* TlPbBiS3 (P21/m): r²SCAN+rVV10 electron mass (along b) 0.19 m_e, electron mass (at 7° from the normal to the ab plane) 0.21 m_e, electron mass (at 7° from a) 0.30 m_e
* C12H8O2 (P2_1/c): r²SCAN+rVV10 electron mass (at 3° from a) 0.93 m_e, electron mass (at 3° from the normal to the ab plane) 10 m_e
* sodium magnesium hydride Na4Mg3H10 (I4/mmm): r²SCAN electron mass (in the ab plane) 0.39 m_e
* holmium tungsten boride HoWB4 (Pbam): r²SCAN electron mass (along c) 0.38 m_e, electron mass (along a) 0.49 m_e, electron mass (along b) 0.77 m_e
* thallium calcium manganese chloride TlCaMnCl6 (P-3): r²SCAN+U+rVV10 electron mass (in the ab plane) 4.5 m_e, electron mass (along c) 4.9 m_e
* C4H9Cl3Sn (P2_1/m): r²SCAN+rVV10 electron mass (at 5° from [10−1]) 1.2 m_e, electron mass (along b) 1.5 m_e, electron mass (at 19° from [101]) 4.1 m_e
* cesium cobalt protactinium oxide Cs2Co2PaO6 (P2_1/m): r²SCAN+U electron mass (along b) 3.8 m_e
* copper palladium fluoride CuPd2F6 (C2/c): r²SCAN+rVV10 electron mass (at 2° from the normal to the ab plane) 9.9 m_e, electron mass (along b) 25 m_e, electron mass (at 2° from a) 33 m_e
* thallium zinc indium bromide TlZnInBr4 (P2_1/m): r²SCAN+rVV10 electron mass (along b) 0.45 m_e, electron mass (at 15° from c) 0.46 m_e, electron mass (at 15° from the normal to the bc plane) 0.81 m_e
* thallium cobalt hafnium sulfide TlCoHfS3 (P2_1/m): r²SCAN electron mass (along b) 0.49 m_e, electron mass (at 12° from the normal to the bc plane) 3.2 m_e, electron mass (at 12° from c) 4.4 m_e
* CdHf(BO3)2 (R-3): r²SCAN electron mass (in the ab plane) 0.58 m_e, electron mass (along c) 0.65 m_e
* HBr phase III (Cmc2_1): r²SCAN+rVV10 electron mass (along c) 0.35 m_e, electron mass (along b) 0.38 m_e, electron mass (along a) 0.57 m_e
* C8H4BrNO3 (Pna2_1): r²SCAN+rVV10 electron mass (along c) 0.97 m_e, electron mass (along b) 22 m_e
* potassium copper cadmium fluoride K3CuCd2F9 (C2/m): r²SCAN electron mass (along b) 3.5 m_e, electron mass (at 21° from [101]) 8.3 m_e
* MoO(AsF6)F3 (P2_1/c): r²SCAN+rVV10 electron mass (along c) 24 m_e, electron mass (along b) 31 m_e
* thallium lead dysprosium bromide TlPbDyBr6 (P-31c): r²SCAN+rVV10 electron mass (in the ab plane) 1.4 m_e, electron mass (along c) 1.6 m_e